DFT results

| Crystal | Symmetry | Case | Functional | Remark | Substitution energy [eV] |
|---|---|---|---|---|---|
| CuScRa₂O₄ | P4/mmm, No. 123 | Mn on the Sc site, 1 in 4 | hybrid DFT (HSE06) | doubtful: it includes the strain energy of another functional's geometry | 4.5 |
| Ca₁₁Sr | P4/mmm, No. 123 | Y on the Ca site (site 3 of 5), 1 in 22 | mBEEF | doubtful: it includes the strain energy of another functional's geometry | 0.4 |
| Bi₂CaO₄ | C2/m, No. 12 | Zr on the Bi site, 1 in 8 | DFT (r2SCAN) | - | -4.6 |
| yavapaiite-type ZrBaP₂O₈ | - | S on the O site (site 2 of 3), 1 in 32 | hybrid DFT (HSE06) | - | 2.7 |
| benitoite-type BaSi₄O₉ | - | Pt on the Si site (6-fold site), 1 in 8 | DFT (PBEsol) | - | 7.2 |
| CoTe (cobalt monotelluride) | P4/nmm, No. 129 | Ga on the Co site, 1 in 16 | PET-OMat-S (machine-learned potential) | doubtful: it includes the strain energy of another functional's geometry | 0.6 |
| Nb₂GaC (niobium gallium carbide) | R3̄m, No. 166 | Pb on the Ga site, 1 in 7 | r2SCAN+SOC | - | 1.0 |
| Ba2Mg4GaSn3 | C222 | Cd substituting for Mg (site 2 of 3), 1 in 12 | DFT (r2SCAN) | - | 0.2 |
| ordered SnMoS₂.₅Se₁.₅ | Cm, No. 8 | P on the S site (next to 3 Sn), 1 in 15 | rVV10 | - | 1.3 |
| Ag2PdSn | P-6m2 | In substituting for Pd, 1 in 9 | DFT (PBEsol) | doubtful | -1.2 |
| AgInSe2 | R-3m | Sc substituting for In, 1 in 7 | DFT (PBEsol) | - | -2.7 |
| AgNCO | P2₁/m, No. 11 | Mg on the Ag site, 1 in 8 | PET-MAD-S 1.6 (machine-learned potential) | doubtful: it includes the strain energy of another functional's geometry | -2.8 |